Calculated properties

We ran r²SCAN on Se in place of N at the interface of Al0.25Ga0.75N on GaN(0001) (2.85×10¹⁴ per cm²) and found that its E(solute at interface) − E(solute in bulk GaN) is -0.01 eV, its E(solute at interface) − E(solute in bulk Al₀.₂₅Ga₀.₇₅N) is -0.20 eV and its energy change on moving the impurity from the interior of GaN to the interior of Al₀.₂₅Ga₀.₇₅N is 0.19 eV.